[PBEsol] trigonal ordered ZnSe₀.₂₅Te₀.₇₅ (P3m1): elastic Debye temperature θD = 230.8 K
[PBEsol] trigonal YInW₂O₈ (P3̄m1): elastic Debye temperature θD = 192.3 K
[PBEsol] trigonal NbVN₂ (P3m1): elastic Debye temperature θD = 383.4 K
[PET-OMAD-S (machine-learned potential)] monoclinic CuInSSe (Cc): elastic Debye temperature θD = 238.3 K
[PBEsol] tetragonal Rh₂PdAl (I4/mmm): elastic Debye temperature θD = 387.7 K
[PET-OMAD-S (machine-learned potential)] BeTe (P42/mnm): elastic Debye temperature θD = 260.9 K
[PBEsol] tetragonal TaCuGa₂ (P4/mmm): elastic Debye temperature θD = 370.8 K
[r2SCAN] hexagonal ScS (P6₃/mmc): elastic Debye temperature θD = 547.4 K
[PBEsol] Cu2GaAlO4 (Pnnm): elastic Debye temperature θD = 540.3 K
[LDA] hexagonal Sc₂SbSe (P6̄m2): elastic Debye temperature θD = 355.2 K
[PBEsol] orthorhombic Zr₂NbNi₂ (Immm): elastic Debye temperature θD = 247.1 K
[PBEsol] monoclinic ordered Ga₀.₅Al₀.₅Sb (P2/m): elastic Debye temperature θD = 249.5 K